Calculated properties

| Formula | Symmetry | Case | Theory | Remark | Result |
|---|---|---|---|---|---|
| tantalum heminitride | P-31m | osmium in an interstitial position | PBEsol on r2SCAN geometries | not checked against measurements | solution energy (against bulk Os) 6.41 eV |
| a-SiO2 (4.1 F/nm²) | - | etch step (*O)2SiF2 + HF(g) + NH3(g) → (*O)SiF3 + *OH + NH3(g) (HF breaking the Si-O back bond, with NH3 as the proton's relay; once the site has reacted with 1 HF), at the Si that starts bonded to F at 1.56, F at 1.57, O at 1.60 and O at 1.60 Å, whose 1.60 Å bond breaks, 1.45 nm² cell | RPBE//r2SCAN+rVV10 | not checked against measurements; one patch of a glass that a learned potential made; one site of one small amorphous model; the surface is metastable, as it has a lower form | co-adsorption energy of both molecules before reaction (negative if bound) -0.41 eV; reaction energy (from the separated reactants to the separated products) -0.23 eV; reaction energy (from the separated reactants to the adsorbed products, before desorption) -0.40 eV; desorption energy of the gaseous product 0.17 eV |
| Si-H bond cleavage in SiH(SiH3)2-H (Si cluster model) by aqueous HF | - | 1 further explicit water, etchant at 1 mol/L, direct path with no adduct | ωB97M-V/SMD//B3LYP-D4 | this method missed its lab check | electronic energy of the reactant complex relative to the separated reactants -12.3 kJ/mol; electronic energy of the transition state relative to the separated reactants (Si-F forms, Si-H breaks and H transfer) 105.8 kJ/mol; electronic energy of the product complex relative to the separated reactants -60.1 kJ/mol |
| bare InAs(110) surface | - | reaction PH3(g) → PH2* + H* (dissociative adsorption; PH2 goes to the In atom and H to the As atom) at two bonded surface atoms (bare In and bare As), 1.57 nm² cell | HSE06-D3(BJ)//r2SCAN+rVV10 | not checked against measurements | adsorption energy before reaction (negative if bound) -0.82 eV; reaction energy (from the separated reactants to the product) -0.61 eV |
| tetragonal (P42/nmc) ZrO2:Al,H with Al at a cation-site fraction of 3.12% and H at an anion-site fraction of 1.56% | - | stress-free, one quasi-random Zr31AlO63H cell | HSE06 | the same calculation in r2SCAN+rVV10 missed its lab check | mean static permittivity (at fixed strain) 47.5; lowest principal static permittivity (at fixed strain) 18.6; middle principal static permittivity (at fixed strain) 60.1; highest principal static permittivity (at fixed strain) 63.9 |
| amorphous mixed oxide of indium, gallium and zinc in the atomic proportions 1:2:1 | - | O atom (neighbours Ga at 1.84 Å (which has 4 O), Ga at 1.88 Å (5 O), In at 2.18 Å (5 O)), defect-free, quenched sample 5, 1 eV broadening, energy scale calibrated to ZnO's measured peak | r2SCAN with a full core hole | such values missed their lab check; a learned potential made the glass | onset of the O K-edge absorption (where the cross-section reaches 0.25 Mb) 532.04 eV; centroid of the O K-edge absorption (over 528 to 548 eV) 538.64 eV; peak energy of the O K-edge absorption (1st of 4 peaks) 533.1 eV; peak energy of the O K-edge absorption (2nd of 4 peaks) 538.0 eV; peak energy of the O K-edge absorption (3rd of 4 peaks) 539.9 eV; peak energy of the O K-edge absorption (4th of 4 peaks) 545.5 eV |
| amorphous In-Zn-O with In:Zn = 1:1 | - | Zn atom (neighbours O at 1.93, 1.97 and 2.06 Å; H at 1.70 Å; nearest metal Zn at 2.79 Å; 1.7 Å from the defect) at an O vacancy holding two H (charge +2; as one H on metal and a hydroxyl; the missing O was bonded to 2 In and 2 Zn; nearest metals Zn at 1.9 Å, In at 2.1 Å, Zn at 2.6 Å, In at 3.0 Å and In at 3.6 Å) | HSE06 on r2SCAN geometries | such values missed their lab check; a learned potential made the glass; the sign means little, as η is near 1 | quadrupole coupling C_Q of ⁶⁷Zn 13.4 MHz; field-gradient asymmetry η 0.94 |
| niobium disilicide | P6_222 | osmium in an interstitial position | r2SCAN | - | Bader charge of Os -2.96 e; magnetic moment of Os 0 μB; relaxation volume 22.9 Å³; shortest Os-Si distance 2.23 Å; shortest Os-Nb distance 2.73 Å |
| gas-phase ion-pair channel Nb(isopropyl)Cl4 + e⁻ → NbCl4⁻ + isopropyl cation + e⁻ | - | - | PBE0-D3(BJ)//ωB97X-D3(BJ) | not checked against measurements | thermochemical threshold energy at 0 K 6.18 eV |
| a-InGaZnO4 (cooling rate 3 K/ps) | - | O atom (bonded to 2 In, 1 Ga and 1 Zn; 2.78 Å from the defect) at an O vacancy holding two H (charge 0; as two H on metals; the missing O was bonded to 2 In and 2 Zn; nearest metals In at 2.0 Å, Zn at 2.0 Å, Zn at 2.2 Å, In at 2.7 Å and Ga at 3.3 Å) | LAK on r2SCAN geometries | such values missed their lab check; a learned potential made the glass | quadrupole coupling C_Q of ¹⁷O -2.79 MHz |
| hydroxylated monoclinic HfO2(001), with 7.6 bridging OH per nm² | - | surface O atom (bonded to 2 Hf, and to Al of the adsorbate; 0.2 Å below the adsorbate-free surface's top heavy atom) beside the adsorbed product of the step O-H* + AlCl3 → O-AlCl2* + HCl, coverage 0.95 per nm² | r2SCAN ΔSCF on r2SCAN+rVV10 geometries | its lab check passed, but had no case like this; the product may have lower forms | core-level O 1s binding energy (from the vacuum level of the adsorbate-free surface, calibrated to one measured line) 535.77 eV; core-level O 1s binding-energy shift (relative to the substrate's own line) 0.47 eV; initial-state part of the O 1s shift (relative to the substrate's own line) 0.03 eV; final-state (screening) part of the O 1s shift (relative to the substrate's own line) 0.44 eV |
| amorphous phase of Zr2Al2O7 | - | reaction Zr-O + H2 → Zr-H + H-O of one molecule with one Zr-O bond, at one 2 Å bond picked for a low product, with the attacked Zr bonded to 6 O, and the leaving O to 3 Zr at angles of 103° and 126° to the bond | r2SCAN+rVV10 | barely checked against measurements; a learned potential made the glass; other bonds change too; probably about 0.2 eV too low, to judge by coupled cluster on molecules; the search is unsure in glasses with a metal; the attacked bond doesn't fully break | transition-state energy (relative to the free gas and the empty glass) 1.21 eV |
| bare tetragonal SrTiO3(001), TiO2-ended | - | ordered monolayer of the carboxylic acid C5H10O2 (R-COOH → RCOO* + H*, R = butyl, H* on a surface anion), 3.3 molecules per nm², 1 per cell | rev-vdW-DF2 | not checked against measurements | reaction energy per molecule (from the uncoated surface and the gas, negative if favourable) -2.52 eV; reaction energy per area (from the uncoated surface and the gas, negative if favourable) -8.3 eV/nm² |
| amorphous In-Ga-O with In:Ga = 2:1 | - | In atom (bonded to 6 O at 2.12 to 2.32 Å), defect-free, quenched sample 3 | HSE06 on r2SCAN geometries | such values missed their lab check, which had only other elements; a learned potential made the glass | quadrupole coupling C_Q of ¹¹⁵In -241 MHz |
| the reaction SiH4* → SiH3* + H* on Mo(110) precovered with 2.3 (Cp) per nm² | - | 1.75 nm² cell | RPBE//rev-vdW-DF2 | an adsorbed state may be short-lived; it may split as it lands | activation barrier from the adsorbed reactant 0.02 eV |
| Si0.5Ge0.5(100), with OH on each dimer's Si and H on its Ge, on alternate sides of the row | - | band of the umbrella of CH3 bonded to N (6 modes per cell) at the reacting site after the step O-H* + Hf(NMe2)4 → O-Hf(NMe2)3* + HNMe2, 1.2 nm² cell | r2SCAN+rVV10 | not checked against measurements; one random arrangement of the alloy; the product may have lower forms | infrared intensity (per cell, field normal to the surface) 2.5 km/mol |
| N on O's site in a stack of amorphous HfO2 between TiN(001) electrodes | - | 4.5 Å from the electrode's outer plane at interface 1, in the amorphous HfO2, at a site bonded to 3 Hf, 8.6×10¹³ per cm² | HSE06 | one site in one model; the defect moves or rebonds away from this site | number of Bader electrons that the electrode gains from the defect -0.39; length of the N atom's shortest bond, to Hf 2.040 Å; Bader charge of the N atom -1.74 e |
| amorphous In-Ga-Zn oxide (In:Ga:Zn = 2:3:1) | - | Ga atom (bonded to 5 O; 3.22 Å from the defect) at interstitial H (charge -1; as a hydroxyl; nearest metals Ga at 2.5 Å, In at 2.7 Å, Ga at 2.9 Å, In at 2.9 Å and Ga at 3.1 Å) | HSE06 on r2SCAN geometries | such values missed their lab check; a learned potential made the glass; metals trap two of the electrons, and in HSE06 such forms are almost never as stable as charge +1 | quadrupole coupling C_Q of ⁷¹Ga 14.3 MHz |
| cobalt monoaluminide | Pm-3m | randomly distributed O interstitials, 2.8 per 100 lattice sites, begun with parallel moments | PBEsol | the interstitials may not be on their most stable site | mean size of an atom's magnetic moment 0.00 μB; largest size of an atom's magnetic moment 0.15 μB |
| β-gallium sesquioxide | - | selenium substituting for oxygen, on the O site with 4 Ga neighbours at a mean 2.01 Å, net spin 0 μB at charge +6 and 1 μB at charge +5 | HSE06 | it has rearranged away from the named sites; one charge is never the lowest (negative U); an unsure charge correction; the host also self-traps holes; such barriers missed their lab check, and real ones can be far lower | classical capture barrier from the configuration-coordinate curves (hole capture at charge +5) 0.12 eV |
| single W adatom on Pt-substituted Cu(111) (Pt in 1/4 of the top layer) | - | - | r2SCAN+rVV10 | the adatom is metastable, as it's lower once it enters or rearranges the surface; the added element's arrangement is assumed | energy change on exchange with a surface atom -2.070 eV |
| amorphous mixed oxide of indium, gallium and zinc in the atomic proportions 2:1:3 | - | Zn atom (bonded to 4 O; 3.46 Å from the defect) at an O vacancy holding one H (charge +1; as H on metal; the missing O was bonded to 4 In; nearest metals In at 2.1 Å, In at 2.2 Å, In at 2.4 Å, In at 2.7 Å and Zn at 3.0 Å) | r2SCAN | such values missed their lab check; a learned potential made the glass | quadrupole coupling C_Q of ⁶⁷Zn -26.0 MHz; field-gradient asymmetry η 0.60 |
| polar o-phase (Pca21) Hf0.5Zr0.5O2 (001) layer between two grounded Si-terminated CoSi2 (001) contacts | - | 8 cation planes thick, ordered alloy, fluorite-type CoSi2 strained to fit the film, abrupt single-domain model, polarization counted from cubic fluorite, with 1/2 O added and 1/2 H added for each outermost cation at its top interface, polarized away from the top interface | LDA on r2SCAN+rVV10 geometries | the same calculation in HSE06 missed its lab check; the electrode is strained by up to 5.1%; an electrode reconstructed | electron barrier (interface that the polarization points away from) 1.99 eV; electron barrier (interface that the polarization points toward) 1.30 eV; hole barrier (interface that the polarization points away from) 1.97 eV; hole barrier (interface that the polarization points toward) 2.66 eV |
| TaN/o-Hf0.5Zr0.5O2/TaN stack in short circuit ((001)-oriented Pca2_1 film, Ta-terminated (111) electrodes) | - | 8 cation planes thick, ordered alloy, rock-salt TaN strained to fit the film, abrupt single-domain model, polarization counted from cubic fluorite, with 1/2 O removed and 1/2 N added for each outermost cation at its top interface | PBEsol on r2SCAN+rVV10 geometries | not checked against measurements; an electrode reconstructed | energy difference between the polarities (polarized up minus down) 0.81 J/m² |
| the reaction Al(CH3CH(CH2)CH3)Cl2* → AlCl2* + CH3CH(CH2)CH3* on Al-terminated D023-ZrAl3(110) | - | - | harmonic transition-state theory on RPBE//rev-vdW-DF2 | - | log10 of the forward rate constant in s⁻¹ (200 °C) 7.5; log10 of the forward rate constant in s⁻¹ (300 °C) 8.4; log10 of the forward rate constant in s⁻¹ (400 °C) 9.0; log10 of the backward rate constant in s⁻¹ (300 °C, per site at unit coverages) 8.5; log10 of the reaction probability per collision from the gas (300 °C) -1.9 |
| bare (10-10) β-Si3N4 | - | surface N atom (bonded to 4 Si; 1.9 Å below the adsorbate-free surface's top heavy atom; one of 2 alike) beside reacted InMe3 (split into CH3In (on N) and 2 × CH3 (on Si)), coverage 0.76 per nm² | PBEsol ΔSCF on r2SCAN+rVV10 geometries | its lab check passed, but had no case like this; other products may be lower | core-level N 1s binding energy (from the vacuum level of the adsorbate-free surface, calibrated to one measured line) 403.99 eV; core-level N 1s binding-energy shift (relative to the substrate's own line) 0.33 eV |
| gaseous La(iPrCp)2 | - | name: bis(isopropylcyclopentadienyl)lanthanum | G0W0@ωB97X-D3(BJ)//ωB97X-D3(BJ) | not checked against measurements | binding energy of occupied level 7 (counted from the highest, with levels of like energy grouped) 12.0 eV; binding energy of occupied level 8 (counted from the highest, with levels of like energy grouped) 12.6 eV; binding energy of occupied level 9 (counted from the highest, with levels of like energy grouped) 12.9 eV; binding energy of occupied level 10 (counted from the highest, with levels of like energy grouped) 13.1 eV; binding energy of occupied level 11 (counted from the highest, with levels of like energy grouped) 13.4 eV; binding energy of occupied level 12 (counted from the highest, with levels of like energy grouped) 14.0 eV |
| reaction Ti(CH3)2Cp2* → Ti(CH3)Cp2* + CH3* on Si-terminated C54-TiSi2(111) precovered with 3.9 N(CH3)2 per nm² | - | 1.82 nm² cell | r2SCAN+rVV10//rev-vdW-DF2 | the same calculation in rev-vdW-DF2 missed its lab check on clean surfaces' barriers; the search may have missed a lower arrangement of the layer | activation barrier from the adsorbed reactant 0.90 eV; energy of the transition state relative to the gas-phase reactant 0.29 eV; energy of the transition state less that on the clean surface, both relative to the gas 0.91 eV |
| 2H-molybdenum(IV) selenide | P6_3/mmc | silver in an interstitial position, with the pure elements as reservoirs | r2SCAN+rVV10 with HSE06 band edges | a lower state may be missing; not checked against measurements | formation energy with Fermi level in mid gap 1.83 eV; most stable charge with Fermi level in mid gap 1 e |
| Ni(dmap)2 adsorbed on Ni/Si-terminated NiSi(111) precovered with 2.6 H per nm² | - | 1.54 nm² cell, dmap: 1-dimethylamino-2-propoxide | r2SCAN+rVV10//rev-vdW-DF2 | the same calculation in rev-vdW-DF2 missed its lab check on clean surfaces; an adsorbed state may be short-lived | change in adsorption energy from the clean surface (positive if weaker) 0.79 eV |
| atomic H adsorbed on Co/Si-terminated CoSi(100) precovered with 1.9 (EtCp) per nm² | - | 1.56 nm² cell | rev-vdW-DF2 | this method missed its lab check on clean surfaces; the clean surface's cell may differ in width | change in adsorption energy from the clean surface (positive if weaker) -0.02 eV |
| Al2Sc | Fd-3m | freestanding 2.84-nm-thick (111)-oriented thin film, 25 atomic layers, both faces Al-terminated and cut 1.64 Å above the next Sc layer, 300 K, current along [1-21] | r2SCAN | not checked against measurements | ballistic conductance per width 15.3 G₀/nm; ballistic conductance per cross-sectional area 0.418 ×10¹⁵ S/m²; ratio to the bulk's ballistic conductance per area 0.764; ratio to the bulk's conductivity (at the same constant relaxation time) 0.632 |